Calculated properties

m-zirconium(IV) oxide, Cl-Sc pair (Cl_O–Sc_Zr), charge -1, spin 1/2, on the O site with 3 Zr at a mean 2.09 Å, about C1 symmetry, nucleus: Zr with 6 O at 2.11 to 2.28 Å and 1 Cl at 2.44 Å, with the most spin; hybrid DFT (HSE06) (remark: hardly checked against measurements for such a metal; much of the isotropic part may be the PAW potential's error; the isotropic part is numerically unsure by about 3 MHz; the orbital term is left out, and may be large; the isotropic part lacks core polarization); smallest-magnitude principal value of the ⁹¹Zr hyperfine tensor: 38.2 MHz; ⁹¹Zr principal hyperfine coupling constant of intermediate magnitude: 61.3 MHz; ⁹¹Zr principal hyperfine coupling constant of largest magnitude: 79.7 MHz
HfZrO4 in Pc, Ga on Hf's site next to La on Hf's site, polar orthorhombic phase, Hf and Zr in alternate (001) planes, charge -1, spin 1/2, about C1 symmetry, nucleus: Zr with 7 O at 2.05 to 2.32 Å, 2.15 Å from the atom with the most spin; hybrid DFT (HSE06) (remark: this charge is never the stable one; the isotropic part is numerically unsure by about 3 MHz; the isotropic part lacks core polarization); smallest-magnitude principal value of the ⁹¹Zr hyperfine tensor: -3.08 MHz; ⁹¹Zr principal hyperfine coupling constant of intermediate magnitude: -3.60 MHz; ⁹¹Zr principal hyperfine coupling constant of largest magnitude: -14.8 MHz